{"formula": "Mg2Pd3Zr3", "sg": "P63/mcm, no. 193", "xc": "r2SCAN meta-GGA", "electron occupation of the 4d subshell per zirconium atom": 3.0, "centre of gravity of the occupied Zr 4d states with respect to the Fermi energy [eV]": -1.98, "electron occupation of the 4d subshell per palladium atom": 9.3, "centre of gravity of the occupied Pd 4d states with respect to the Fermi energy [eV]": -3.80}
{"formula": "Hf3N8NbSc4", "sg": "R-3m, no. 166", "xc": "r2SCAN meta-GGA", "light transmittance τv of a 10 nm layer [%]": 77, "energy width ΔE of the hyperbolic window [eV]": 0.00, "average interband contribution to Im(ε) in the 800–2500 nm range": 25}
{"formula": "Ga4MgRh5", "sg": "P4/mmm, no. 123", "xc": "r2SCAN meta-GGA", "average interband contribution to Im(ε) in the 800–2500 nm range": 23}
{"formula": "C14H14N4O2", "sg": "P-1, no. 2", "xc": "r2SCAN+rVV10", "shortest C–H bond length [angstrom]": 1.08, "shortest C–O bond length [angstrom]": 1.22, "shortest C–N bond length [angstrom]": 1.32, "C–C nearest-neighbor distance [angstrom]": 1.39}
{"formula": "AuLaO3", "sg": "Pbcm, no. 57", "xc": "r2SCAN meta-GGA", "electron effective mass m* [m_e]": 3.30}
{"formula": "L12 Co3V", "xc": "r2SCAN meta-GGA", "shear elastic modulus [GPa]": 114, "Young modulus [GPa]": 293, "Poisson coefficient": 0.28, "mass per unit volume [g/cm³]": 8.73, "bulk modulus −V(∂P/∂V) [GPa]": 223, "universal anisotropy factor AU": 2.1}
{"formula": "Al3Co2Pd", "sg": "P4/mmm, no. 123", "xc": "r2SCAN meta-GGA", "formation enthalpy [eV/atom]": -0.64}
{"formula": "AgBr5K2Pb", "sg": "Cmc21, no. 36", "xc": "r2SCAN+rVV10", "shortest Ag–Br bond length [angstrom]": 2.59, "shortest Pb–Br bond length [angstrom]": 2.99, "shortest K–Br bond length [angstrom]": 3.25}
{"formula": "CrHg2O6Pa", "sg": "R-3, no. 148", "xc": "HSE06 hybrid DFT", "largest unsigned sphere-projected magnetic moment among chromium sites [Bohr magnetons]": 2.47}
{"formula": "NbPt2ScSn2", "sg": "Pmn21, no. 31", "xc": "r2SCAN meta-GGA", "effective electron mass in the c direction [m_e]": 0.52, "effective electron mass in the a direction [m_e]": 0.69, "electron mass parallel to the b-axis [m_e]": 2.0}
{"formula": "Bi3La10Sb3", "sg": "P-62m, no. 189", "xc": "r2SCAN+rVV10", "EFG tensor eigenvalue Vzz for Bi [×10²¹ V/m²]": 13.3, "asymmetry parameter η of the Bi EFG tensor": 0.63, "magnitude of the Bi quadrupole coupling constant [MHz]": 135, "max. NQR freq. (Bi) [MHz]": 21.8, "EFG tensor eigenvalue Vzz for Sb [×10²¹ V/m²]": 5.68, "asymmetry parameter η of the Sb EFG tensor": 0.86}
{"formula": "Cs2F8NpRb", "sg": "I-4m2, no. 119", "case": "neptunium-237 Mössbauer spectra", "xc": "r2SCAN meta-GGA", "Np isomer shift relative to NpAl2 [mm/s]": -35}
{"formula": "C9H9N3O4", "sg": "P-1", "xc": "r2SCAN+rVV10", "second-order elastic constant C45 [GPa]": -1.3, "second-order elastic constant C46 [GPa]": -5.3, "second-order elastic constant C56 [GPa]": 0.3}
{"formula": "Ti2AlB2", "sg": "Cmmm", "xc": "r2SCAN meta-GGA", "plasma frequency ωp [eV]": 3.42, "RMS Fermi velocity [×10⁵ m/s]": 3.98, "ρ·λ [×10⁻¹⁶ Ω m²]": 17.6, "smallest intraband plasma frequency [eV]": 2.71, "ωp,max [eV]": 3.74, "figure of merit ρλ along the optimal transport axis [×10⁻¹⁶ Ω m²]": 13.1}
{"formula": "C15 Cr2Ti", "xc": "r2SCAN meta-GGA", "plasma frequency ωp [eV]": 4.27, "RMS Fermi velocity [×10⁵ m/s]": 4.53, "ρ·λ [×10⁻¹⁶ Ω m²]": 13.0}
{"formula": "Ba7Bi3O2", "sg": "I4/mmm", "xc": "r2SCAN+rVV10", "ρλ product along the least favorable axis [×10⁻¹⁶ Ω m²]": 127}